DFT results

Ir₈Te₅S₇ (#1), -2.4% biaxial strain in the (001) plane | r²SCAN | cell volume per atom 18 Å³ per atom
Ni₂AgCu₂Al₅ (#12), -1.2% biaxial strain in the (010) plane | GGA-PBEsol | mean density of states in a window of roughly ±0.2 eV centred on EF 0.275 states/eV per atom | average in-plane stress (tensile positive) -3.185 GPa